Calculations on Ca2PN3 [Cmce, No. 64] with r2SCAN yield a shear modulus of 77 GPa and a modulus of elasticity of 192 GPa.
With r2SCAN, we obtain for KSc(C2O4)2·4H2O [I41/a, No. 88] a shear modulus of 13 GPa and a modulus of elasticity of 36 GPa.
With r²SCAN+U, we obtain for AlFeO3 [C2/m, No. 12] a shear modulus of 71 GPa and a modulus of elasticity of 188 GPa.
Calculations on BeZn2S3 [Cmc21, No. 36] with r²SCAN+rVV10 yield a shear modulus of 44 GPa and a modulus of elasticity of 113 GPa.